First-principles data

[ωB97M-V//r2SCAN+rVV10] InN(000-1) surface with hydrogen adatoms, reaction Ga(CH3)3(g) + H* → Ga(CH3)2* + CH4(g) (exchange with a surface group; the molecule's C atom bonds to the surface group's H atom, and the rest of the molecule stays on the surface) at a surface N atom, fractional H surface coverage 0.75, slab supercell with 1.30 nm² surface area per side (remark: not checked against measurements): Ea (relative to the adsorbed state) = 1.85 eV, apparent barrier referenced to separated reactants = -0.09 eV, activation energy of the reverse reaction starting from the adsorbed products = 0.88 eV
[RPBE//r2SCAN+rVV10] α-cristobalite SiO2(101) with 4.9 single silanols per nm², reaction Ni(CO)4 → Ni(CO)3* + CO (neutral ligand's displacement), 1.63 nm² cell (remark: not checked against measurements): Ea (relative to the adsorbed state) = 1.15 eV, apparent barrier referenced to separated reactants = 1.41 eV, activation energy of the reverse reaction starting from the adsorbed products = 0.04 eV, effective energy barrier including the desorption step (largest climb from any state to any later state) = 1.41 eV
[rev-vdW-DF2//r2SCAN+rVV10] clean copper (111) surface, reaction MoF6 → MoF5* + F* (dissociative adsorption), 0.88 nm² supercell (remark: r2SCAN+rVV10 missed its lab check on barriers; a higher saddle may lie on the way; its electronic state is in doubt; the path was followed in a higher electronic state): Ea (relative to the adsorbed state) = 1.16 eV, apparent barrier referenced to separated reactants = 0.35 eV, reverse activation energy = 0.09 eV
[HSE06-D3(BJ)//r2SCAN+rVV10] LiF (100) surface, ligand transfer F* + Al(NMe2)3 → NMe2* + AlF(NMe2)2, which hands NMe2 to a top Li atom (originally bonded to 5 F), 1.18 nm² supercell (remark: r2SCAN+rVV10 missed its lab check on barriers; a higher saddle may lie on the way; a lower path may exist; a surface atom is also pulled from its site; the saddle may be that of another motion): activation energy Ea, referenced to the adsorbed state = 2.49 eV, energy of the TS referenced to the separated reactants = 0.70 eV, Ea,rev (from the adsorbed products) = 0.49 eV
[HSE06-D3(BJ)//r2SCAN+rVV10] otherwise H-covered Si(001)-2×1, reaction F* + H* → HF(g) (recombinative desorption) at facing atoms of two dimer rows (Ge-F and Ge-H), 2.36 nm² cell (remark: r2SCAN+rVV10 missed its lab check on barriers; a state with two lone dangling bonds may have a lower, spin-polarized form): activation energy = 2.17 eV, Ea,rev (from adsorbed products) = 0.34 eV, overall Ea (max. rise from any state to a later state, incl. desorption) = 2.17 eV
[RPBE//r2SCAN+rVV10] H-covered Si(111), reaction Ge2H6(g) + H* → GeH3* + GeH4(g) (exchange with a surface group; the molecule's Ge atom gives one of its own H atoms to the leaving group, and takes the surface's) at a surface Si atom, 1.15 nm² cell (remark: not checked against measurements; the saddle covers only part of the step): activation barrier, largest rise from a minimum to a saddle = 1.47 eV, reverse barrier (largest rise from a minimum to a saddle) = 1.42 eV
[HSE06-D3(BJ)//r2SCAN+rVV10 with a CCSD(T) cluster correction] β-Si3N4(0001) surface with 6.0 OH groups and 6.0 NH groups per nm², etch step (*N)Si(OH)3 + H2O(g) → *NH + Si(OH)4(g) (H2O breaking the last Si-N back bond; once the site has reacted with 2 H2O), cell area 1.50 nm² (remark: r2SCAN+rVV10 missed its lab check on barriers; the reference surface relaxed to a lower form; the surface is metastable, as it has a lower form): forward barrier from the adsorbed state = 2.05 eV, ΔE‡ measured from the separated reactants = 1.47 eV, reverse barrier height measured from the adsorbed product state = 2.57 eV
[r2SCAN+rVV10] otherwise clean InAs(001)-β2(2×4) surface, reaction AsH3(g) + Cl* → AsH2* + HCl(g) (exchange with a surface group; the molecule's H atom bonds to the surface group's Cl atom, and the rest of the molecule stays on the surface) at a surface In atom at the trench's edge, neighbouring As capped by H, 2.96 nm² simulation cell (remark: not checked against measurements; the barrier may be largely the molecule's release from another site): Ea (relative to the adsorbed state) = 1.41 eV, apparent barrier referenced to separated reactants = 0.76 eV, activation energy of the reverse reaction starting from the adsorbed products = 0.79 eV
[RPBE//r2SCAN+rVV10] bare Ge(100), with buckled dimers (p(2×2)), etch step (*Ge)2(*GeI)GeI → the surface without it + GeI2(g) (GeI2 leaving, with its neighbour's I; once the site has reacted with 1 I2), 1.28 nm² cell (remark: r2SCAN+rVV10 missed its lab check on barriers; a structure isn't fully relaxed; for the first to leave a perfect terrace; the products lie above the transition state; the saddle covers only part of the step): activation energy = 1.57 eV
[r2SCAN+rVV10] hydrogenated a-Si containing 10 atomic percent hydrogen (represented by H12Si108), reaction Si-Si + HBr → Si-Br + H-Si of one molecule with one Si-Si bond, representative site, Si–Si bond 2.29 Å, attacked Si bound to 1 H and 3 Si, leaving Si bound to 4 Si at 103°, 113° and 123° to the bond (remark: barely checked against measurements; a learned potential made the glass; probably about 0.2 eV too low, to judge by coupled cluster on molecules; next to no barrier is left with zero-point energy; the attacked bond doesn't fully break): energy barrier relative to the most stable pre-reaction complex at the bond = 0.03 eV
[rev-vdW-DF2//r2SCAN+rVV10] amorphous Al2O3 surface with 7.2 fluorine atoms per square nanometer, etch step *AlF2 + HF(g) → *AlF2-F + H (on 1 O) (HF splitting its H-F bond), one Al at the site, starting with bonds of 1.65 and 1.72 Å to F and of 1.79 and 1.82 Å to O, simulation cell of 1.11 nm² (remark: not checked against measurements; a higher saddle may lie on the way; a lower path may exist; one patch of a glass that a learned potential made; one site of one small amorphous model; the surface is metastable, as it has a lower form): forward barrier from the adsorbed state = 0.94 eV, ΔE‡ measured from the separated reactants = 0.02 eV, reverse activation energy = 0.93 eV
[RPBE//r2SCAN+rVV10] 4H-SiC(0001) with a monolayer of H (one on each outermost Si atom), etch step (*C)3Si• + SF4(g) → (*C)3SiF + SF3(g) (the dangling bond taking F from SF4), cell area 0.98 nm² (remark: r2SCAN+rVV10 missed its lab check on barriers; on the hexagonally stacked one of this polytype's two terraces; semilocal DFT tends to lower or remove radicals' barriers): forward barrier from the adsorbed state = 0.29 eV, ΔE‡ measured from the separated reactants = 0.45 eV, reverse barrier height measured from the adsorbed product state = 2.77 eV, overall Ea (max. rise from any state to a later one, incl. desorption) = 0.45 eV
[rev-vdW-DF2//r2SCAN+rVV10] bare amorphous InGaZnO4, etch step (*Br)(*O)2ZnBr → the surface without it + ZnBr2(g) (ZnBr2 leaving; once the site has reacted with 2 HBr), at the Zn that starts bonded to O at 1.92, O at 2.03, Br at 2.33 and Br at 2.63 Å, whose 1.92 Å bond breaks, whose 2.03 Å bond breaks, 1.16 nm² cell (remark: not checked against measurements; a higher saddle may lie on the way; it's only for a move to another site; one patch of a glass that a learned potential made; other bonds change too; the saddle covers only part of the step; the saddle may be that of another motion): activation energy = 0.79 eV, reverse barrier height measured from the adsorbed product state = 0.36 eV, overall Ea (max. rise from any state to a later one, incl. desorption) = 1.71 eV
[HSE06-D3(BJ)//r2SCAN+rVV10 with a ωB97M-V cluster correction] 2×1-reconstructed Ge(001), otherwise Cl-terminated, reaction CH3* + H* → CH4(g) (recombinative desorption) at the two atoms of one dimer (Ge-CH3 and Sn-H), 2.56 nm² supercell (remark: r2SCAN+rVV10 missed its lab check on barriers; the surface rearranged as it relaxed): activation energy = 2.17 eV, activation energy of the reverse reaction starting from the adsorbed products = 1.65 eV
[RPBE//r2SCAN+rVV10] bare W(110), reaction Co(C5H5)(CO)* → Co(C5H5)* + CO* (further dissociation; following CoCp(CO)2 → Co(C5H5)(CO)* + CO*; the grafted Co is bonded to four W of the surface), 1.13 nm² cell (remark: not checked against measurements; its electronic state is in doubt): activation energy = 0.44 eV
[PBE0-D3(BJ) on r2SCAN+rVV10 geometries] amorphous HfSiO4, reaction Si-O + HCl → Si-Cl + H-O of one molecule with one Si-O bond, at one 1.62 Å bond picked as typical, with the attacked Si bonded to 4 O, and the leaving O to 2 Si at an angle of 138° to the bond (remark: barely checked against measurements; a learned potential made the glass; other bonds change too; probably about 0.2 eV too low, to judge by coupled cluster on molecules; the search is unsure in glasses with a metal; includes the molecule's move from another atom, where it may react more easily; the attacked bond doesn't fully break): energy barrier relative to the most stable pre-reaction complex at the bond = 0.90 eV